Crystal	Case	Method	Remark	Result
amorphous oxide with a metal composition of In:Ga:Zn = 1:2:1	In atom (bonded to 5 O and 1 H; to 6 O without the defect; 1.92 Å from the defect) at interstitial H (charge -1; as H on metal; nearest metals Zn at 1.6 Å, In at 1.9 Å, Ga at 2.8 Å, In at 2.9 Å and In at 2.9 Å)	HSE06 on r2SCAN geometries	such values missed their lab check, which had only other elements; a learned potential made the glass; usually not the lowest form at this charge	¹¹⁵In NMR quadrupolar coupling parameter C_Q 115 MHz
amorphous oxide with a metal composition of In:Ga:Zn = 4:1:1	In atom (bonded to 5 O; 3.48 Å from the defect) at an O vacancy holding one H (charge +1; as H on metal; the missing O was bonded to 4 In; nearest metals In at 2.0 Å, In at 2.3 Å, In at 2.6 Å, In at 2.6 Å and In at 3.5 Å)	r2SCAN	such values missed their lab check, which had only other elements; a learned potential made the glass	¹¹⁵In NMR quadrupolar coupling parameter C_Q 333 MHz; η (EFG) 0.40
amorphous InGaZnO4	In atom (bonded to 6 O at 2.06 to 2.39 Å), melt-quench model no. 3, without defects	LAK on r2SCAN geometries	such values missed their lab check, which had only other elements; a learned potential made the glass	¹¹⁵In NMR quadrupolar coupling parameter C_Q -257 MHz
amorphous indium gallium oxide with an atomic In:Ga ratio of 3:1	In atom (bonded to 5 O at 1.99 to 2.31 Å), melt-quench model no. 4, without defects	HSE06 on r2SCAN geometries	such values missed their lab check, which had only other elements; a learned potential made the glass	¹¹⁵In NMR quadrupolar coupling parameter C_Q -451 MHz
amorphous In-Ga-Zn oxide (In:Ga:Zn = 3:1:1)	In atom (bonded to 5 O; 3.31 Å from the defect) at an O vacancy (charge 0; the missing O was bonded to 2 In and 1 Zn; nearest metals In at 1.7 Å, Zn at 1.8 Å, In at 1.9 Å, In at 3.3 Å and Zn at 3.3 Å)	HSE06 on r2SCAN geometries	such values missed their lab check, which had only other elements; a learned potential made the glass; it may ionize in a larger cell; includes a lasting rearrangement of the glass	¹¹⁵In NMR quadrupolar coupling parameter C_Q 93 MHz
amorphous indium zinc oxide with an atomic In:Zn ratio of 1:2	In atom (bonded to 5 O; 2.71 Å from the defect) at interstitial H (charge +1; as a hydroxyl; nearest metals Zn at 2.5 Å, In at 2.5 Å, In at 2.7 Å, In at 2.7 Å and In at 2.8 Å)	HSE06 on r2SCAN geometries	such values missed their lab check, which had only other elements; a learned potential made the glass	¹¹⁵In NMR quadrupolar coupling parameter C_Q 224 MHz
amorphous In2O3	In atom (bonded to 6 O; 2.73 Å from the defect) at interstitial H (charge +1; as a hydroxyl; nearest metals In at 2.5 Å, In at 2.6 Å, In at 2.7 Å, In at 2.7 Å and In at 2.7 Å)	r2SCAN	such values missed their lab check, which had only other elements; a learned potential made the glass	¹¹⁵In NMR quadrupolar coupling parameter C_Q 358 MHz; η (EFG) 0.09
amorphous oxide with a metal composition of In:Ga:Zn = 2:2:1	In atom (bonded to 6 O at 2.12 to 2.27 Å), melt-quench model no. 1, without defects	r2SCAN	such values missed their lab check, which had only other elements; a learned potential made the glass	¹¹⁵In NMR quadrupolar coupling parameter C_Q 166 MHz; η (EFG) 0.66